Calculated properties

Formula; Space group; System; Theory; Remark; Result
PbRuTeO6; P312; at 5 gigapascals; vdW-DF2; -; maximum local spin moment 1.410 μB
AgMnAlTe3; P1; -; DFT-PBEsol; -; "maximum local spin moment 4.144 μB; orientationally averaged effective hole mass (harmonic average) 0.810 m_0"
Fr2MoAgBr6; Fm-3m; -; DFT-PBEsol; -; "maximum local spin moment 2.266 μB; isotropic Poisson ratio (VRH) 0.334; polycrystalline P-wave velocity 2.751 km/s; transverse wave speed c_T in a polycrystalline solid 1.373 km/s; Debye characteristic temperature from elastic data 145.5 K"
CrTiSi3C5; P3m1; -; LAK; -; maximum local spin moment 2.308 μB
VH4O2Cl2; C2/m; -; PBEsol+SOC; not the ground state; "maximum local spin moment 2.604 μB; largest magnitude of the atomic orbital moment μ_L 0.035 μB"
Mg2V2IBr7; Cm; -; BEEF-vdW; not the ground state; maximum local spin moment 2.682 μB
Sc3VO4Br4; Fmm2; at 3 gigapascals; HSE06+D3(BJ); -; maximum local spin moment 1.639 μB
GdGa3O6; R3; +2.4% uniaxial strain parallel to [0001]; DFT-PBEsol; -; "maximum local spin moment 6.832 μB; total energy per atom referenced to zero strain 3.669 meV per atom; uniaxial stress (+ tensile, − compressive) 4.585 GPa"
MoVS2Se2; P3m1; at 3 gigapascals; HSE06+D3(BJ); -; maximum local spin moment 1.033 μB
FrOsF6; R-3m; (10-10) plane strained biaxially by +2%; DFT-PBEsol; -; "maximum local spin moment 1.588 μB; total energy per atom referenced to zero strain 1.090 meV per atom; avg. in-plane stress (+ = tension) 0.428 GPa"
Cu2MnGeS2Te2; Fmm2; -; DFT-r2SCAN; -; maximum local spin moment 4.322 μB
LiLu2RuO6; P21/c; -; DFT-HSE06; -; maximum local spin moment 1.837 μB
NiMoF6; R-3; -; r2SCAN+SOC; -; "maximum local spin moment 1.738 μB; largest magnitude of the atomic orbital moment μ_L 0.084 μB"
VMoF6; R-3; +0.75% uniaxial strain parallel to [11-20]; HISS; -; "maximum local spin moment 2.038 μB; total energy per atom referenced to zero strain 0.078 meV per atom; uniaxial stress (+ tensile, − compressive) 0.263 GPa"
AgMn2InTe4; I-42m; (001) plane strained biaxially by +1.5%; DFT (LDA); -; maximum local spin moment 4.605 μB
CaMnBr6; C2; -; DFT (LDA); -; maximum local spin moment 3.002 μB